DFT results

Task: estimate the PBEsol on HSE06 geometries result for the point defect Pd_Zr in monoclinic ZrO2 [P21/c, monoclinic] (charge +1, spin 1/2, about C1 symmetry, nucleus: Zr with 7 O at 2.05 to 2.36 Å, 2.36 Å from the atom with the most spin) (remark: hardly checked against measurements for such a metal; a lower, rearranged state exists; the isotropic part is numerically unsure by about 3 MHz; the isotropic part lacks core polarization).
Answer: isotropic hyperfine parameter a for zirconium-91 6.18 MHz